DFT results

Ti6Ga2C (Fm-3m) by r2SCAN → per-atom electron population of the occupied C(2p) states 3.4, centroid of the occupied C 2p PDOS (E$_{F}$ = 0) -3.92 eV
La$_{3}$CuIn$_{3}$ intermetallic (C2/m, #12) by r2SCAN → per-atom electron population of the occupied La(5d) states 2.0, centroid of the occupied La 5d PDOS (E$_{F}$ = 0) -1.56 eV, per-atom electron population of the occupied La(4f) states 0.1, centroid of the occupied La 4f PDOS (E$_{F}$ = 0) -0.95 eV, per-atom electron population of the occupied Cu(3d) states 9.7, centroid of the occupied Cu 3d PDOS (E$_{F}$ = 0) -2.71 eV
NaLi2NpCl6 (R3) by r2SCAN+U → spontaneous magnetization 0.20 T
Mn$_{2}$SnS$_{4}$ (manganese tin sulfide) (Cmmm, #65) by r2SCAN shifted to the HSE06 gap → RI at 589 nm (along a) 2.75, refractive index n$_{b}$ at 589 nm 2.79, index of refraction along c at a wavelength of 589 nm 2.82
Fr5ReO6 (C2/m) by r2SCAN → distance to the convex hull 16 meV per atom, ρ$_{calc}$ 8.23 g cm⁻³, DFT+SOC formation energy -1.682 eV per atom
CaAg2NpCl8 (P2/m), 237Np Mössbauer spectrum by r2SCAN+rVV10 → Np isomer shift relative to NpAl$_{2}$ -3 mm/s
Ta5Pd (Cmmm) by r2SCAN → formation enthalpy -0.1 eV per atom
SrPdPt2Ga2 (P-3m1) by r2SCAN → mean Bader charge on strontium atoms 1.43 e, mean Bader charge on palladium atoms -0.20 e, mean Bader charge on platinum atoms -1.19 e, mean Bader charge on gallium atoms 0.57 e